Simulation summary

Calculations on Si–Si bond cleavage by aqueous OH⁻ at the (100)-like SiF2-Si edge site of the H-terminated Si10 cage cluster (3 further explicit waters, etchant at 1 mol/L, associative path) with ωB97M-V/C-PCM//B3LYP-D4 (remark: this method missed its lab check) yield a Gibbs energy of the reactant complex relative to the separated reactants (25 °C) of 43.6 kJ/mol, a Gibbs energy of the first intermediate relative to the separated reactants (adduct, 25 °C) of -55.5 kJ/mol, a Gibbs energy of the second intermediate relative to the separated reactants (with the bond broken and a new group on the center, 25 °C) of -51.0 kJ/mol, a Gibbs energy of the third transition state relative to the separated reactants (H transfer, 25 °C) of -39.9 kJ/mol and a Gibbs energy of the product complex relative to the separated reactants (25 °C) of -159.7 kJ/mol.
With ωB97M-V/C-PCM//B3LYP-D4, we obtain for the wet-etch step in which aqueous OH⁻ breaks the W-O bond of the WO3 cluster model WO2(OH)-OWO2OH (4 further explicit waters, etchant at 1 mol/L, hydrolysis) (remark: this method missed its lab check; includes the metal's uptake of water; the metal may hold too few waters; forms with a further bridge, which can be much lower, were left out) a Gibbs energy of the reactant complex relative to the separated reactants (25 °C) of -168.1 kJ/mol, a Gibbs energy of the transition state relative to the separated reactants (W-O breaks, 25 °C) of -110.8 kJ/mol and a Gibbs energy of the product complex relative to the separated reactants (25 °C) of -108.3 kJ/mol.
With LC-ωPBE-D3(BJ)/SMD//B3LYP-D4, we obtain for the splitting of the Si–O linkage of Si(NH2)(OH)2-OSiH3 (a molecular model of silicon oxynitride) by the F⁻ anion in aqueous media (3 further explicit waters, etchant at 1 mol/L, associative path) (remark: this method missed its lab check) a Gibbs energy of the reactant complex relative to the separated reactants (25 °C) of 22.4 kJ/mol, a Gibbs energy of the first transition state relative to the separated reactants (Si-F forms, 25 °C) of 42.4 kJ/mol, a Gibbs energy of the intermediate relative to the separated reactants (adduct, 25 °C) of 32.9 kJ/mol, a Gibbs energy of the second transition state relative to the separated reactants (Si-O breaks, 25 °C) of 70.6 kJ/mol and a Gibbs energy of the product complex relative to the separated reactants (25 °C) of 17.5 kJ/mol.
With LC-ωPBE-D3(BJ)/SMD//B3LYP-D4, we obtain for H3O⁺-mediated Si–N hydrolysis in the SiN_x cluster model Si(NHSiH3)2(NH2)-NHSiH3 in aqueous acid (3 further explicit waters, etchant at 1 mol/L, associative path) (remark: this method missed its lab check) a Gibbs energy of the reactant complex relative to the separated reactants (25 °C) of -14.4 kJ/mol, a Gibbs energy of the first intermediate relative to the separated reactants (adduct, 25 °C) of -2.5 kJ/mol, a Gibbs energy of the second intermediate relative to the separated reactants (adduct, 25 °C) of 16.2 kJ/mol, a Gibbs energy of the third transition state relative to the separated reactants (H transfer, 25 °C) of 13.4 kJ/mol, a Gibbs energy of the third intermediate relative to the separated reactants (adduct, 25 °C) of -26.4 kJ/mol and a Gibbs energy of the fourth transition state relative to the separated reactants (Si-N breaks, 25 °C) of -15.5 kJ/mol.
With LC-ωPBE-D3(BJ)/SMD//B3LYP-D4, we obtain for the aqueous oxidation of the Si-Si bond of SiH2(OH)-Si(SiH3)2GeH3 (a cluster model of SiGe) by HO2⁻ (3 further explicit waters, etchant at 1 mol/L, multistep oxidation) (remark: this method missed its lab check) a Gibbs energy of the reactant complex relative to the separated reactants (25 °C) of -4.6 kJ/mol, a Gibbs energy of the first transition state relative to the separated reactants (Si-O forms, 25 °C) of 24.8 kJ/mol, a Gibbs energy of the intermediate relative to the separated reactants (adduct, 25 °C) of 7.1 kJ/mol, a Gibbs energy of the second transition state relative to the separated reactants (Si-O forms, Si-Si breaks, O-O breaks and H transfer, 25 °C) of 33.6 kJ/mol and a Gibbs energy of the product complex relative to the separated reactants (25 °C) of -501.0 kJ/mol.
Calculations on Si-N bond breaking by 2 HF (aqueous, Si3N4 cluster model Si(NHSiH3)2(OH)-NHSiH3) (3 further explicit waters, etchant at 1 mol/L, its parts already together, associative path) with ωB97M-V/C-PCM//B3LYP-D4 (remark: this method missed its lab check) yield a Gibbs energy of the reactant complex relative to the separated reactants (25 °C) of 23.1 kJ/mol, a Gibbs energy of the first transition state relative to the separated reactants (Si-F forms and H transfer, 25 °C) of 41.6 kJ/mol, a Gibbs energy of the intermediate relative to the separated reactants (adduct, 25 °C) of 8.0 kJ/mol, a Gibbs energy of the second transition state relative to the separated reactants (Si-N breaks, 25 °C) of 4.9 kJ/mol and a Gibbs energy of the product complex relative to the separated reactants (25 °C) of -45.6 kJ/mol.
Calculations on the aqueous Si(SiH3)3–F + H2O reaction (Si–F cleavage, cluster model of Si following a halogen etch) (3 further explicit waters, in pure water, associative path) with DLPNO-CCSD(T)/CBS//B3LYP-D4 plus ωB97M-V/SMD solvation (remark: this method missed its lab check) yield a Gibbs energy of the reactant complex relative to the separated reactants (25 °C) of 23.4 kJ/mol, a Gibbs energy of the intermediate relative to the separated reactants (adduct, 25 °C) of 93.4 kJ/mol, a Gibbs energy of the second transition state relative to the separated reactants (Si-F breaks and 2 H transfers, 25 °C) of 96.7 kJ/mol and a Gibbs energy of the product complex relative to the separated reactants (25 °C) of 33.4 kJ/mol.
With ωB97M-V/C-PCM//B3LYP-D4, we obtain for the aqueous cleavage of the Sn-O bond of Sn(CH3)(OH)2-OSn(OH)2CH3 (a cluster model of a tin-oxo resist) by acetic acid (3 further explicit waters, etchant at 1 mol/L, a path on which the metal first binds the new group) (remark: this method missed its lab check; includes the metal's uptake of water; the metal may hold too few waters; forms with a further bridge, which can be much lower, were left out) a Gibbs energy of the reactant complex relative to the separated reactants (25 °C) of 0.2 kJ/mol, a Gibbs energy of the intermediate relative to the separated reactants (with the bond whole and a new group other than water on the metal, 25 °C) of -31.9 kJ/mol and a Gibbs energy of the product complex relative to the separated reactants (25 °C) of -14.8 kJ/mol.
Calculations on the reaction of the HF2⁻ ion with GeH(SiH3)(OH)-H (a cluster model of SiGe) in water that breaks the Ge-H bond (3 further explicit waters, etchant at 1 mol/L, associative path) with ωB97M-V/SMD//B3LYP-D4 (remark: this method missed its lab check) yield a Gibbs energy of the reactant complex relative to the separated reactants (25 °C) of 21.4 kJ/mol, a Gibbs energy of the first transition state relative to the separated reactants (Ge-F forms and 2 H transfers, 25 °C) of 46.7 kJ/mol, a Gibbs energy of the intermediate relative to the separated reactants (adduct, 25 °C) of 33.3 kJ/mol, a Gibbs energy of the second transition state relative to the separated reactants (Ge-H breaks and H transfer, 25 °C) of 115.3 kJ/mol and a Gibbs energy of the product complex relative to the separated reactants (25 °C) of -10.9 kJ/mol.
With r2SCAN-D4/SMD//B3LYP-D4, we obtain for the aqueous cleavage of the Ge-H bond of GeH(GeH3)2-H (a cluster model of germanium) by water (helped by H3PO4) (3 further explicit waters, etchant at 1 mol/L, direct path with no adduct) (remark: this method missed its lab check; a structure keeps a stray imaginary mode) a Gibbs energy of the reactant complex relative to the separated reactants (25 °C) of 23.9 kJ/mol.
With ωB97M-V/C-PCM//B3LYP-D4, we obtain for HF-induced splitting of Ge(OH)3-OGeH3 (GeO2 model cluster) at its Ge–O bond with H3O⁺ as co-reactant under aqueous conditions (3 further explicit waters, etchant at 1 mol/L, its parts already together, associative path) (remark: this method missed its lab check) a Gibbs energy of the reactant complex relative to the separated reactants (25 °C) of 25.9 kJ/mol, a Gibbs energy of the first transition state relative to the separated reactants (Ge-F forms and 2 H transfers, 25 °C) of 43.7 kJ/mol, a Gibbs energy of the first intermediate relative to the separated reactants (adduct, 25 °C) of 9.1 kJ/mol, a Gibbs energy of the second transition state relative to the separated reactants (2 H transfers, 25 °C) of 19.1 kJ/mol, a Gibbs energy of the second intermediate relative to the separated reactants (adduct, 25 °C) of 2.6 kJ/mol and a Gibbs energy of the third transition state relative to the separated reactants (Ge-O breaks, 25 °C) of 34.0 kJ/mol.
With ωB97M-V/SMD//B3LYP-D4, we obtain for the aqueous cleavage of the Si-O bond of Si(OH)F2-OH by water (3 further explicit waters, in pure water, associative path) (remark: this method missed its lab check) a Gibbs energy of the reactant complex relative to the separated reactants (25 °C) of 6.3 kJ/mol, a Gibbs energy of the first transition state relative to the separated reactants (Si-O forms, 25 °C) of 24.6 kJ/mol, a Gibbs energy of the intermediate relative to the separated reactants (adduct, 25 °C) of 16.7 kJ/mol, a Gibbs energy of the second transition state relative to the separated reactants (Si-O breaks and 2 H transfers, 25 °C) of 68.8 kJ/mol and a Gibbs energy of the product complex relative to the separated reactants (25 °C) of 6.6 kJ/mol.